{"formula": "Ta3Al2C", "sg": "P4132", "xc": "WC", "calculated E_g [eV]": 0.00}
{"formula": "Ba4Cu3O6Se", "sg": "#229", "case": "neutral Ar interstitial, 28-site supercell, all Δμ = 0 relative to the elemental phases", "xc": "r2SCAN+rVV10", "defect formation energy [eV]": 4.15}
{"formula": "Ba2Sr2Pd", "sg": "#123", "case": "neutral Ar interstitial, 30-site supercell, all Δμ = 0 relative to the elemental phases", "xc": "r²SCAN", "defect formation energy [eV]": 1.11}
{"formula": "Sc2InN(10-10)", "sg": "#194", "case": "5.6-Å-thick slab", "xc": "HSE06", "D(E) averaged from about 0.2 eV below to about 0.2 eV above E_F [states/eV per atom]": 0.558}